First-principles data

* potassium copper chromium selenide (KCuCrSe3) [P21/m]: r2SCAN meta-GGA formation energy from the elements -0.83 eV atom⁻¹
* Ba3CaZn2 [P4mm]: r2SCAN meta-GGA (remark: metallic, and in good metals electrons carry most of the heat) Pugh's ratio B/G 1.59, longitudinal wave velocity 2.73 km/s, transverse speed of sound 1.59 km/s, Debye sound velocity v_D 1.77 km/s, T_Debye 154 K, minimum lattice thermal conductivity 0.28 W m-1 K-1